## rhombohedral Hg1 Se2 Sn1 (R3m, No. 160)
PBEsol results
volume: 24 Å³ per atom